First-principles data

| crystal | system | theory | remark | result |
|---|---|---|---|---|
| F occupying the oxygen site in underdense a-InGaZnO4 (ρ = 5.53 g cm⁻³) | at an O position whose bonds measured 1.84 and 1.87 Å to Zn and 2.11 Å to In before the defect was introduced | HISS | a learned potential made the glass; not checked against measurements; one site in one model; may include the glass's own relaxation; the ion has left its site, so it's more like an interstitial near a neutral vacancy; includes a lasting rearrangement of the glass | (+1/-1) CTL below the CBM -0.27 eV |
| OH-terminated amorphous SiO2 (4.1 OH nm⁻²) | reaction Ru(chd)(CO)3 → Ru(chd)(CO)2* + CO (Ru(chd)(CO)3 = tricarbonyl(1,3-cyclohexadiene)ruthenium) at a full inhibitor layer of trimethoxy(propyl)silane (bound by Si(nPr)(OMe)3 + H* → SiC5H13O2* + CH4O; 2.8 per nm²), less one molecule per cell,, 1.45 nm² supercell | optB88-vdW//r2SCAN+rVV10 | not checked against measurements; an unconfirmed saddle; one patch of a glass that a learned potential made; the slab has a lower form | E_TS relative to the separated reactants 0.53 eV; reaction barrier from the adsorbed state 1.51 eV; increase in TS energy caused by the inhibitor, relative to the uninhibited surface, each at its best site -0.05 eV |